Calculated properties

* Hf2FeN (R3m): MACE-MPA-0 (machine-learned potential) (remark: without LO-TO splitting) highest-frequency Γ mode without LO–TO splitting 331 cm-1
* ordered Sr0.5Ca0.5N2 (C2): PET-OMAD-S (machine-learned potential) (remark: without LO-TO splitting) highest-frequency Γ mode without LO–TO splitting 1592 cm-1
* RbCl3 (R-3m): PBEsol (remark: without LO-TO splitting) highest-frequency Γ mode without LO–TO splitting 273 cm-1
* Nb2Co3NiSi6 (R3m): MACE-MPA-0 (machine-learned potential) (remark: without LO-TO splitting) highest-frequency Γ mode without LO–TO splitting 363 cm-1
* Zr2Mo2C3 (R-3m): PET-OMat-S (machine-learned potential) (remark: without LO-TO splitting) highest-frequency Γ mode without LO–TO splitting 605 cm-1
* CdMg2ZnS4 (P3m1): SevenNet-l3i5 (machine-learned potential) (remark: without LO-TO splitting) highest-frequency Γ mode without LO–TO splitting 365 cm-1
* MoIr3Si5 (P3m1): HSE06 (remark: without LO-TO splitting) highest-frequency Γ mode without LO–TO splitting 388 cm-1
* USn (R-3m), +2.4% [0001] uniaxial strain, lateral dimensions fixed: MACE-MPA-0 (machine-learned potential) (remark: without LO-TO splitting) highest-frequency Γ mode without LO–TO splitting 132 cm-1
* RhNi6Au (P4/mmm): PET-OMat-S (machine-learned potential) (remark: without LO-TO splitting) highest-frequency Γ mode without LO–TO splitting 257 cm-1
* ZrNbCoSi2 (I-4m2): PBEsol (remark: without LO-TO splitting) highest-frequency Γ mode without LO–TO splitting 511 cm-1
* Ni7Ge (P-6m2): SevenNet-l3i5 (machine-learned potential) (remark: without LO-TO splitting) highest-frequency Γ mode without LO–TO splitting 289 cm-1
* TlHCl2 (P21/m): BEEF-vdW (remark: doubtful: it relaxed to a cell whose proportions differ from the given one's by over 8%; without LO-TO splitting) highest-frequency Γ mode without LO–TO splitting 2620 cm-1